formula; symmetry; case; method; remark; result
InSbSe2; R-3m; -; LDA (VWN); -; calculated band gap Eg 0.00 eV
KSrSiO3F; #187; -; PBEsol; -; "lowest optical phonon frequency at Γ (imaginary shown as negative) -120.4 1/cm; mean high-frequency relative permittivity 2.479; mean long-wavelength refractive index 1.574; linear birefringence (e-ray index minus o-ray index) -0.073"
Pt16BiSb; #12; -; PBEsol; -; "a-axis length 9.328 angstrom; b 8.457 angstrom; lattice parameter c 7.950 angstrom; ρ_calc 20.20 g cm⁻³; average nearest-neighbor distance 2.776 angstrom; conventional unit cell angle β 115.1 deg"
ordered BiSbS0.5Te2.5; #10; +0.5% biaxial strain in the (001) plane; PBEsol+D3(BJ); doubtful: the gap is so narrow that the bands may be crossed or inverted; calculated minimum direct band gap 0.028 eV
AuSbTe2; #65; -; PET-MAD-S 1.6 (machine-learned potential); -; V/N 27.1 Å³/atom
AuAg2Sn4; #12; -1.5% biaxial strain in the (001) plane; r2SCAN; -; "maximum first-shell bond length around gold 2.984 angstrom; out-of-plane strain ε⊥ for the (001) orientation 1.758 %"
SnPt3Te8; #164; +2% biaxial strain in the (0001) plane, other dimensions held; rev-vdW-DF2; -; calculated band gap Eg 0.00 eV
K4NiP2; R-3m; on the lattice of K4PtP2; HSE06; -; magnetic moment per atom 0.29 μ_B/atom
Y2Au3Si; #25; -; TPSS; -; calculated band gap Eg 0.00 eV
Pd3Ag2; P4/mmm; -1% biaxial strain in the (001) plane; MVS; -; mean density of states in a window of roughly ±0.2 eV centred on EF 0.752 states/eV per atom
CAuClSe; #63; -0.5% biaxial strain in the (010) plane; TASK; -; electron band mass 1.00 m0
Ag2CaI4; #12; -; PET-OMAD-S (machine-learned potential); -; bulk elastic modulus 16 GPa
ordered Sn1.5Si1.5N4; #5; +0.5% uniaxial strain along [001]; PBEsol; -; calculated band gap Eg 1.24 eV
Pb2SnS3; Pmmn; -; PBEsol; -; V/N 25.1 Å³/atom
Ba3RuFe2O9; #164; -; PBEsol; -; "a-axis length 5.558 angstrom; lattice parameter c 6.819 angstrom; ρ_calc 6.997 g cm⁻³; average nearest-neighbor distance 2.121 angstrom"
Sc2SbSe; #166; -; r2SCAN; -; elastic Debye temperature θD 347.8 K
Hf2Fe2RhPdAl2; #115; -; HSE06; doubtful: it includes the strain energy of another functional's geometry; heat of formation -0.56 eV atom⁻¹
Ta3Ir4Al; #123; -; MACE-MPA-0 (machine-learned potential); without LO-TO splitting; maximum zone-center phonon frequency (no LO-TO splitting) 324 1/cm
ordered Ta0.25Nb0.75B; #221; +1.6% uniaxial strain along [110]; SG4; -; "mean density of states in a window of roughly ±0.2 eV centred on EF 0.218 states/eV per atom; energy relative to the unstrained structure 3.379 meV atom⁻¹; uniaxial stress (tension positive) 5.675 GPa"
Mo2RuTe4; P-1; -; r2SCAN; doubtful: the gap is so narrow that the bands may be inverted; directional harmonic mean hole mass ⟨1/mh*⟩⁻¹ 0.319 m0
CoAg2Cu2; #139; +2% biaxial strain in the (001) plane; LDA; -; calculated band gap Eg 0.00 eV
RbAgSiCl6; #149; -; PBEsol; -; bulk elastic modulus 16 GPa
Ba2SrZr2SnO9; #164; -; SevenNet-0 (machine-learned potential); -; bulk elastic modulus 149 GPa
C22H4F8O2; #2; at 4 GPa; r²SCAN+D3(BJ); without LO-TO splitting; maximum zone-center phonon frequency (no LO-TO splitting) 3304 1/cm
Mg3Be2Se4Te; #44; -; HSE06; -; "ρ_calc 3.811 g cm⁻³; average nearest-neighbor distance 2.383 angstrom; a-axis length 4.003 angstrom; b 20.94 angstrom; lattice parameter c 5.556 angstrom; average of the 4 shortest interatomic distances from the Mg site 2.623 angstrom"
Ba8Cu3Au3Zn2; #42; Fmm2 order with 100% unlike pairs; r²SCAN+SOC; -; calculated band gap Eg 0.00 eV
CaFePdSi2; #119; -; r2SCAN; -; V/N 16.2 Å³/atom
MnAl (manganese aluminum); #123; -; OFR2; -; magnetic moment per atom 1.20 μ_B/atom
PdGe2; #64; +3% uniaxial strain along [001]; CHGNet 0.3.0 (machine-learned potential); -; V/N 17.7 Å³/atom
Au2TiF6; #162; -; LDA; -; electron band mass 0.77 m0
ordered In0.5Ga0.5Te0.5S2.5; #1; -; r2SCAN; doubtful; directional harmonic mean hole mass ⟨1/mh*⟩⁻¹ 0.877 m0
C20H16Br4FeS8Se8; #2; -2.4% biaxial strain in the (010) plane; r²SCAN+D3(BJ); -; magnetic moment per atom 0.08 μ_B/atom